First-principles data

When an aluminum substitutional on silicon complexed with a phosphorus substitutional on silicon (Al_Si–P_Si) in hafnon (HfSiO4) (charge 0) is calculated with r2SCAN (remark: such values missed their lab check, which had only other elements), the Hf 4f binding-energy shift from the defect-free crystal in the initial-state approximation (average of 2 atoms 2.8 Å from the defect center) is -0.08 eV, the hafnium 4f initial-state core-level shift (CLS) in binding energy with respect to the pristine crystal, for the one atom with the lower value among 2 inequivalent types 4.1 Å from the center of the defect is -0.25 eV and the Hf 4f BE(defective) − BE(pristine), initial state only, single atom, higher-valued of 2 kinds of site at 4.1 Å from the defect centre is 0.21 eV.
We ran r2SCAN on a carbon substitutional on oxygen complexed with a lanthanum substitutional on hafnium (C_O–La_Hf) in ordered Hf0.5Zr0.5O2 [Pc, #7] (polar orthorhombic phase, Hf and Zr in alternate (001) planes, charge -1, on the O site with 2 Hf at 2.12 to 2.24 Å and 2 Zr at 2.15 to 2.26 Å) (remark: such values missed their lab check, which had only other elements; the frozen core may make Hf's shifts 10 to 20% too large) and found that its Hf 4f initial-state CLS (binding-energy scale, perfect-crystal reference) of one atom at a distance of 2.6 Å from the defect centre is -0.74 eV.